First-principles data

A neutral Pd-on-Y antisite in Y2PdGa (Fm-3m) (32-atom cell) was studied in DFT-r2SCAN, where its mean outward shift of the defect site's first shell of neighbours equals -0.101 Å and its largest shift of a host atom equals 0.273 Å.

Within r2SCAN+rVV10, a neutral Te vacancy (site 1 of 4) in SnGe6Se3Te4 (Cm) (42-atom cell) is found to have a mean outward shift of the defect site's first shell of neighbours of -0.327 Å and a largest shift of a host atom of 0.689 Å.

A neutral sulfur monovacancy (next to 3 Sn) in Sn$_{2}$PtS$_{2}$Se$_{4}$ (P3m1) (36-atom cell) was studied in r2SCAN+rVV10, where its mean outward shift of the defect site's first shell of neighbours equals 0.018 Å and its largest shift of a host atom equals 0.691 Å.

A neutral aluminum monovacancy (next to 2 Ag and 10 Al) in Ag$_{2}$CuAl$_{4}$ (Imm2) (35-atom cell) was studied in DFT-r2SCAN, where its mean outward shift of the defect site's first shell of neighbours equals -0.051 Å and its largest shift of a host atom equals 0.077 Å.

A neutral barium monovacancy (site 2 of 2) in Ba$_{4}$La$_{3}$YTe$_{8}$ (R$\bar{3}$m) (32-atom cell) was studied in DFT-r2SCAN, where its mean outward shift of the defect site's first shell of neighbours equals -0.015 Å and its largest shift of a host atom equals 0.030 Å.

Within DFT-r2SCAN, a neutral indium-on-aluminum antisite defect in ordered In$_{0.25}$Ga$_{0.5}$Al$_{0.25}$Sb (P$\bar{4}$m2) (32-atom cell) is found to have a mean outward shift of the defect site's first shell of neighbours of 0.114 Å and a largest shift of a host atom of 0.115 Å.

A neutral lithium monovacancy in Li$_{2}$ZnGeO$_{4}$ (lithium zinc germanate) (Pmn2$_{1}$) (32-atom cell) was studied in DFT-r2SCAN, where its mean outward shift of the defect site's first shell of neighbours equals 0.135 Å and its largest shift of a host atom equals 0.198 Å.

A neutral ruthenium monovacancy (site 4 of 5) in Ru$_{5}$Rh$_{4}$Pt (Pm) (40-atom cell) was studied in DFT-r2SCAN, where its mean outward shift of the defect site's first shell of neighbours equals -0.019 Å and its largest shift of a host atom equals 0.050 Å.

Within DFT-r2SCAN, a neutral gallium monovacancy (site 3 of 4) in In$_{3}$Ga$_{4}$AsSb$_{6}$ (Cm) (42-atom cell) is found to have a mean outward shift of the defect site's first shell of neighbours of -0.226 Å and a largest shift of a host atom of 0.348 Å.

Within rVV10, a neutral Se vacancy (next to 2 Hf and 1 Ta) in HfTaSnSe6 (Cm) (27-atom cell) is found to have a mean outward shift of the defect site's first shell of neighbours of 0.343 Å and a largest shift of a host atom of 0.375 Å.

Within DFT-r2SCAN, a neutral Sc vacancy (site 1 of 2) in Sc2S (P63mc) (24-atom cell) is found to have a mean outward shift of the defect site's first shell of neighbours of -0.066 Å and a largest shift of a host atom of 0.076 Å.

A neutral tantalum monovacancy in VTaO$_{4}$ (I$\bar{4}$m2) (30-atom cell) was studied in DFT-r2SCAN, where its mean outward shift of the defect site's first shell of neighbours equals 0.210 Å and its largest shift of a host atom equals 0.376 Å.